According to vdW-DF, NiAgLa (P-6m2) has a softest optical mode frequency at q = 0 (negative if unstable) of 57.61 cm^-1.
According to CHGNet 0.3.0 (machine-learned potential), 4H-Ge has a softest optical mode frequency at q = 0 (negative if unstable) of 21.22 cm^-1.
At the SevenNet-0 (machine-learned potential) level, CuNiRu (P3m1) shows a softest optical mode frequency at q = 0 (negative if unstable) of 99.43 cm^-1.
According to PBE, Al3Cu (P4/mmm) has a softest optical mode frequency at q = 0 (negative if unstable) of 90.30 cm^-1.
At the PET-MAD-S 1.6+D3(BJ) (machine-learned potential) level, In4Te2SeS (P3m1) shows a softest optical mode frequency at q = 0 (negative if unstable) of 18.07 cm^-1.
According to MACE-MPA-0 (machine-learned potential), AuNaCl2 (P3m1) has a softest optical mode frequency at q = 0 (negative if unstable) of 14.64 cm^-1.
At the PET-OMat-S (machine-learned potential) level, hcp Cu (P63/mmc) (+2.4% biaxial strain in the (11-20) plane) shows a softest optical mode frequency at q = 0 (negative if unstable) of 80.85 cm^-1.
At the Stillinger-Weber (force field) level, HgCdSe2 (P-4m2) (biaxially strained by -4.5% in the (001) plane, cell otherwise fixed) shows a softest optical mode frequency at q = 0 (negative if unstable) of 83.85 cm^-1.
According to GFN1-xTB (tight binding), B3N2As (C2/m) has a softest optical mode frequency at q = 0 (negative if unstable) of 129.1 cm^-1.
At the PBEsol level, ThSb2 (P4/nmm) (biaxially strained by -0.75% in the (110) plane) shows a softest optical mode frequency at q = 0 (negative if unstable) of 48.51 cm^-1.
According to PBEsol, SnGeO4 (P-42_1m) has a softest optical mode frequency at q = 0 (negative if unstable) of 117.7 cm^-1.
According to PBEsol, ZrHf3O8 (Pmm2) (6 GPa) has a softest optical mode frequency at q = 0 (negative if unstable) of 88.09 cm^-1.
According to MACE-MPA-0 (machine-learned potential), Pb3SrBa2O9 (Cmmm) has a softest optical mode frequency at q = 0 (negative if unstable) of -127.7 cm^-1.
According to PBEsol, PbZrO3 (P4mm) has a softest optical mode frequency at q = 0 (negative if unstable) of -57.11 cm^-1.
At the PET-OMat-S (machine-learned potential) level, AlSc2In3N6 (P31m) shows a softest optical mode frequency at q = 0 (negative if unstable) of 124.5 cm^-1.
According to PBEsol, ScInO3 (R-3) has a softest optical mode frequency at q = 0 (negative if unstable) of 139.2 cm^-1, an orientationally averaged electronic relative permittivity ε_r,∞ of 4.739, a static refractive index n(0) averaged over directions of 2.177 and a birefringence (n_e − n_o) of -0.066.
At the MACE-MPA-0 (machine-learned potential) level, NbMnLiO4 (Imma) (remark: not the ground state) shows a softest optical mode frequency at q = 0 (negative if unstable) of -116.2 cm^-1.
According to PET-OMAD-S (machine-learned potential), Li4Cl3Br (Cmmm) (uniaxial strain ε = -1% along [100]) has a softest optical mode frequency at q = 0 (negative if unstable) of 90.90 cm^-1.
At the MACE-MPA-0 (machine-learned potential) level, antiperovskite CdCNi3 (Pm-3m) shows a softest optical mode frequency at q = 0 (negative if unstable) of 113.9 cm^-1.
At the MACE-MPA-0 (machine-learned potential) level, Sc4GeO8 (C2/m) shows a softest optical mode frequency at q = 0 (negative if unstable) of 96.02 cm^-1.
Experiment gives unstrained AlAsO4 (trigonal, P3121) a refractive index of 1.596 (at 589.6 nm). According to PBEsol, AlAsO4 (I-4) (-3% strain along [001], no Poisson relaxation) has a softest optical mode frequency at q = 0 (negative if unstable) of 143.1 cm^-1, an orientationally averaged electronic relative permittivity ε_r,∞ of 2.484, a static refractive index n(0) averaged over directions of 1.576 and a birefringence (n_e − n_o) of 0.003.
According to MACE-MPA-0 (machine-learned potential), InAlAsBi (P3m1) has a softest optical mode frequency at q = 0 (negative if unstable) of 39.20 cm^-1.
According to MACE-MPA-0 (machine-learned potential), Hf2PbBaO6 (P4/mmm) has a softest optical mode frequency at q = 0 (negative if unstable) of -78.52 cm^-1.
According to PBEsol, Ti2CO2 (I-4m2) (9 GPa) has a softest optical mode frequency at q = 0 (negative if unstable) of 132.8 cm^-1.